formula  space group  theory  n(Ti 3d) per atom summed over filled states  DOS-weighted average of E − E_F over occupied Ti 3d states [eV]  n(O 2p) per atom summed over filled states  DOS-weighted average of E − E_F over occupied O 2p states [eV]  n(N 2p) per atom summed over filled states  DOS-weighted average of E − E_F over occupied N 2p states [eV]
Ti8ON4  P-4m2, no. 115  r2SCAN  2.7  -2.51  4.9  -7.64  4.2  -5.54